When a Li interstitial complexed with Sn replacing Hf in monoclinic hafnium oxide in P2_1/c, #14 (charge 0, spin 1/2, about C1 symmetry, nucleus: Sn with 6 O at 2.05 to 2.45 Å and 1 Li at 2.40 Å, part of the defect and with the most spin) is calculated with DD-PBE0 on HSE06 geometries (remark: this charge is never the stable one), the net unpaired spin inside the atomic Voronoi polyhedron is 0.389 electrons.